Task: estimate the r²SCAN result for hexagonal Au1 H2 Rb1 (space group P6$_{3}$/mmc, No. 194).
Answer: density 4.75 g/cm³ and cohesive energy 2.48 eV/atom

Q: What does r²SCAN give for orthorhombic Nd14 O39 S12 Ti15 (space group Cmm2, No. 35)?
A: The density is 5.10 g/cm³ and the energy above competing phases is 21 meV/atom.

Q: What does r²SCAN+rVV10 give for tetragonal As3 Cd2 Li3 Mg1 (space group I$\bar{4}$m2, No. 119)?
A: The density is 4.56 g/cm³, the energy above competing phases is 2 meV/atom and the cohesive energy is 2.73 eV/atom.

Q: What does r²SCAN give for tetragonal Ac1 B1 Ga2 Ru2 (space group P4/mmm, No. 123)?
A: The density is 9.29 g/cm³, the cohesive energy is 5.29 eV/atom and the states at Fermi level is 0.21 per eV per atom.

Q: What does r²SCAN+rVV10 give for rhombohedral Cs2 K2 Sb2 Zn1 (space group R$\bar{3}$m, No. 166)?
A: The density is 3.37 g/cm³, the energy above competing phases is 4 meV/atom and the cohesive energy is 2.08 eV/atom.

Experimentally, Cs1 Se3 Sn1 (P-1) has a density of 4.762 g/cm³ (triclinic, single crystal, X-ray density).
Q: What does r²SCAN+rVV10 give for triclinic Cs1 Se3 Sn1 (space group P$\bar{1}$, No. 2)?
A: The density is 4.80 g/cm³, the energy above competing phases is -15 meV/atom and the cohesive energy is 3.29 eV/atom.

Q: What does r²SCAN give for RbKCu4Si2 (space group P-6m2)?
A: The density is 4.05 g/cm³, the energy above competing phases is 17 meV/atom, the cohesive energy is 3.38 eV/atom and the states at Fermi level is 0.43 per eV per atom.

In experiments on TbB2 (P6/mmm), the density is 8.34 g/cm³ (hexagonal, theoretical density).
Q: What does r²SCAN give for hexagonal TbB$_{2}$ (terbium diboride) (space group P6/mmm, No. 191)?
A: The density is 8.13 g/cm³, the energy above competing phases is 19 meV/atom and the states at Fermi level is 0.30 per eV per atom.

When Nd1 Te2 Tl1 (R-3m) is measured, the density is 6.9 g/cm³ (α-NaFeO2 type, X-ray density).
Q: What does r²SCAN+rVV10 give for rhombohedral Nd1 Te2 Tl1 (space group R$\bar{3}$m, No. 166)?
A: The density is 6.95 g/cm³ and the energy above competing phases is -31 meV/atom.

Q: What does r²SCAN+rVV10 give for Cs4Br9Cl3 (space group R3m)?
A: The density is 4.08 g/cm³, the energy above competing phases is 12 meV/atom and the cohesive energy is 2.46 eV/atom.

Q: What does r²SCAN+rVV10 give for tetragonal Ga2 Ta3 (space group P4/mbm, No. 127)?
A: The density is 13.92 g/cm³, the energy above competing phases is -42 meV/atom, the cohesive energy is 6.60 eV/atom and the states at Fermi level is 0.29 per eV per atom.

Q: What does r²SCAN+rVV10 give for inverse perovskite Ba$_{3}$PbO?
A: The density is 6.50 g/cm³, the energy above competing phases is -66 meV/atom, the cohesive energy is 4.17 eV/atom and the states at Fermi level is 0.02 per eV per atom.

Task: estimate the r²SCAN result for Cs2Pt (space group P63/mmc).
Answer: density 6.71 g/cm³ and cohesive energy 2.43 eV/atom

Task: estimate the r²SCAN result for HfAg (space group P4/nmm).
Answer: density 12.31 g/cm³, energy above competing phases -31 meV/atom, cohesive energy 4.73 eV/atom and states at Fermi level 0.53 per eV per atom

Task: estimate the r²SCAN result for hexagonal Al1 B4 Ta1 (space group P6/mmm, No. 191).
Answer: density 7.90 g/cm³, energy above competing phases 46 meV/atom, cohesive energy 6.43 eV/atom and states at Fermi level 0.11 per eV per atom

Q: What does r²SCAN give for orthorhombic Co2 Pa1 U1 (space group P222$_{1}$, No. 17)?
A: The density is 15.22 g/cm³, the energy above competing phases is 11 meV/atom, the cohesive energy is 5.48 eV/atom and the states at Fermi level is 1.01 per eV per atom.